Simulation summary

AM05 gives KAgCl₃ [C2/c, #15] (remark: doubtful: it includes the strain energy of another functional's geometry) an energy relative to the R-3c structure of 24.42 meV/atom.
SG4 gives RbPbCl3 [I4/mcm] an energy relative to the R-3c structure of 0.62 meV/atom.
AM05 predicts that cementite-type Ni₃C (remark: doubtful: it includes the strain energy of another functional's geometry) has an energy relative to the R-3c structure of 7.92 meV/atom.